{"formula": "monoclinic Pd₂AlPb", "sg": "P2₁/c, No. 14", "xc": "PBEsol", "formation energy [eV/atom]": -0.51}